First-principles data

[GGA-PBEsol] (100) Hg5S2Se2Te surface (space group I-4m2, No. 119), 8.7 Å thick: ionization potential (IP) = 5.11 eV
[GGA-PBEsol] (100) VTaO5 surface (space group P4/n, No. 85), 10.2 Å thick (remark: doubtful: the cell's symmetry or starting geometry may have kept it from a lower structure): ionization potential (IP) = 7.17 eV
[HSE] (100) HgLi2SiSe4 surface (space group I-42m, No. 121), 11.4 Å thick: ionization potential (IP) = 5.63 eV
[WC] (10-10) MnBaP2Se8 surface (space group P-3, No. 147), 10.5 Å thick: ionization potential (IP) = 5.64 eV
[r²SCAN] (001) dibarium silicide surface (space group Pnma, No. 62), 5.0 Å thick: ionization potential (IP) = 1.75 eV
[HISS] LiMnF4 (space group P21/c), (110) surface, 8.5 Å film: ionization potential (IP) = 9.94 eV
[r²SCAN] weissbergite (TlSbS2) (space group P-1), (001) surface, 11.2 Å film: ionization potential (IP) = 5.32 eV
[LDA] KFeCl4 (space group P21/c), (001) surface, 9.7 Å film: ionization potential (IP) = 7.23 eV
[HISS] (11-20) SnCd2S2Se surface (space group P3m1, No. 156), 4.0 Å thick: ionization potential (IP) = 6.31 eV
[GGA-PBEsol] CaCdPH (space group P63mc), (11-20) surface, 10.5 Å film: ionization potential (IP) = 4.26 eV
[r²SCAN] (101) Cs2TeCl4I2 surface (space group I4/mmm, No. 139), 18.8 Å thick: ionization potential (IP) = 5.94 eV
[GGA-PBEsol] Cd5STe4 (space group Cm), (010) surface, 6.8 Å film: ionization potential (IP) = 5.35 eV
[WC] TlHfSe2Cl (space group P21/m), (100) surface, 8.2 Å film: ionization potential (IP) = 5.48 eV
[GGA-PBEsol] BaScCuTe3 (space group P21/m), (001) surface, 9.2 Å film: ionization potential (IP) = 4.68 eV
[GGA-PBEsol] (0001) SnInBr3 surface (space group R-3, No. 148), 14.2 Å thick: ionization potential (IP) = 5.09 eV
[HSE] (010) Cd3PbSe2Te2 surface (space group Amm2, No. 38), 5.0 Å thick: ionization potential (IP) = 5.47 eV
[r²SCAN] (100) ordered HgSe0.2Te0.8 surface (space group I-4, No. 82), 10.2 Å thick: ionization potential (IP) = 5.50 eV
[r²SCAN] (110) ordered CdS0.5Se0.5 surface (space group I-42d, No. 122), 6.3 Å thick: ionization potential (IP) = 5.99 eV
[WC] (100) AuCs2H5 surface (space group I4mm, No. 107), 9.3 Å thick: ionization potential (IP) = 3.10 eV
[GGA-PBEsol] Cu2SnCl6, Au substituting for Cu in a sheet, 1 in 8: ionization potential (IP) = 6.00 eV
[mTASK] Cd3Se2Te (space group Fdd2), (010) surface, 6.6 Å film: ionization potential (IP) = 5.71 eV
[r2SCAN+D3(BJ)-ATM] cadmium diiodide (space group R-3m, No. 166), 2D sheet, layer count 3: ionization potential (IP) = 6.61 eV
[optB86b-vdW] AcAt3, (0001) slab, thickness ≈ 12 Å, I substituted for the outermost At: ionization potential (IP) = 5.64 eV
[HSE] (100) CaCs2I4 surface (space group I4/mmm, No. 139), 15.1 Å thick: ionization potential (IP) = 6.08 eV
[HSE] (10-10) Cs2Sb2Al2O7 surface (space group P-3m1, No. 164), 9.9 Å thick: ionization potential (IP) = 4.37 eV
[HSEsol] (11-20) wurtzite magnesium monosulfide surface, 10.1 Å thick: ionization potential (IP) = 7.16 eV
[WC] (010) Al2Cs2P2S surface (space group C2/m, No. 12), 7.9 Å thick: ionization potential (IP) = 3.90 eV
[r²SCAN] (010) Zn4MgSe4Te surface (space group Imm2, No. 44), 8.2 Å thick: ionization potential (IP) = 5.70 eV
[r²SCAN] (100) CuScOS surface (space group P4/nmm, No. 129), 3.6 Å thick: ionization potential (IP) = 4.57 eV
[MS1] MgCd3S3Se (space group Cm), (010) surface, 10.3 Å film: ionization potential (IP) = 6.12 eV
[N12] (010) Mg5CaSe6 surface (space group C2/m, No. 12), 11.7 Å thick: ionization potential (IP) = 4.83 eV
[HSE] Pb4SnSe2Te3 (space group Imm2), (010) surface, 12.6 Å film: ionization potential (IP) = 4.62 eV